According to r²SCAN + T-matrix and Boltzmann transport, Au replacing Si in zinc blende SiC (neutral defect with 3 unpaired electrons) (remark: this method missed its lab check; leaves out scattering by the defect's spin or reorientation) has a lattice thermal conductivity at 300 K (1e17 defects/cm³) of 501 W/(m K), a lattice thermal conductivity at 300 K (1e18 defects/cm³) of 480 W/(m K), a lattice thermal conductivity at 300 K (1e19 defects/cm³) of 384 W/(m K) and a lattice thermal conductivity at 300 K (1e20 defects/cm³) of 174 W/(m K).